Computed values

ordered Ta0.8Nb0.2C in R-3m, #166, B incorporated on the C sublattice (BC) (site 2 of 3), 6.67% B by SCAN → near-Fermi-level density of states (DOS, window half-width ≈ 0.4 eV) 0.312 states/eV per atom
Si3CGe2 in I-4m2, #119, neutral C on the Ge site (CGe), 30-atom cell by GFN1-xTB (tight binding) → near-Fermi-level density of states (DOS, window half-width ≈ 0.4 eV) 0.058 states/eV per atom
Rb4Au7Sn2 in R-3m, #166, Ba incorporated on the Rb sublattice (BaRb) (17-fold site), 1 in 8 by GGA-PBE → near-Fermi-level density of states (DOS, window half-width ≈ 0.4 eV) 0.300 states/eV per atom
Fe4Pt3Pd in Cmmm, Ni substituting for Pt (next to 8 Fe, 2 Pd and 2 Pt), 8.33% Ni by GGA-PBEsol → near-Fermi-level density of states (DOS, window half-width ≈ 0.4 eV) 0.753 states/eV per atom, spin polarisation of the electronic states near the Fermi level -50.17 %, net μ_spin per cell 53.63 Bohr magnetons, maximum local spin moment 2.961 Bohr magnetons
TaSi5C6 in P3m1, #156, P incorporated on the C sublattice (PC) (site 1 of 6), 16.7% P by GGA-PBEsol (remark: doubtful: the average over energy may be far from the value at the Fermi level itself, and can even change the other way) → near-Fermi-level density of states (DOS, window half-width ≈ 0.4 eV) 0.178 states/eV per atom
elemental mercury in P6/mmm, #191 by DFT-LDA → near-Fermi-level density of states (DOS, window half-width ≈ 0.4 eV) 0.262 states/eV per atom
TaSiC2 in P3m1, #156, N incorporated on the C sublattice (NC) (next to 3 Si and 1 Ta), under +4.5% of biaxial strain in the (0001) plane (on the ordered crystal's own axes), 25% N by MS2 → near-Fermi-level density of states (DOS, window half-width ≈ 0.4 eV) 0.417 states/eV per atom
NaAlSi in Cmme, neutral Si vacancy, under -1% of biaxial strain in the (110) plane, 24-atom cell by GGA-PBE → near-Fermi-level density of states (DOS, window half-width ≈ 0.4 eV) 0.196 states/eV per atom
CoCuTe4 in P2_1/c, #14 by GGA-PBE → near-Fermi-level density of states (DOS, window half-width ≈ 0.4 eV) 0.413 states/eV per atom
HfTi4N5 in C2/m, O substituting for N (next to 2 Hf and 4 Ti), 1 in 15 by GGA-PBE → near-Fermi-level density of states (DOS, window half-width ≈ 0.4 eV) 0.422 states/eV per atom
Heusler Ni2MnSb by r2SCAN+rVV10 → near-Fermi-level density of states (DOS, window half-width ≈ 0.4 eV) 0.494 states/eV per atom, spin polarisation of the electronic states near the Fermi level -14.64 %, maximum local spin moment 3.925 Bohr magnetons
ZnSnCTe in R3m, neutral Te-on-Zn antisite, 28-atom cell by GGA-PBE → near-Fermi-level density of states (DOS, window half-width ≈ 0.4 eV) 0.246 states/eV per atom
PbSi4CGe4 in Imm2, #44, Sb incorporated on the Ge sublattice (SbGe) (site 1 of 4), 5% Sb by DFT-LDA → near-Fermi-level density of states (DOS, window half-width ≈ 0.4 eV) 0.184 states/eV per atom
Ta3Nb5N8 in Pm, Pb substituting for Nb (site 5 of 5), 10% Pb by r²SCAN → near-Fermi-level density of states (DOS, window half-width ≈ 0.4 eV) 0.195 states/eV per atom
VW2Ta3C6 in P-6 by GGA-PBEsol → near-Fermi-level density of states (DOS, window half-width ≈ 0.4 eV) 0.452 states/eV per atom
C54-titanium disilicide by revTPSS → near-Fermi-level density of states (DOS, window half-width ≈ 0.4 eV) 0.350 states/eV per atom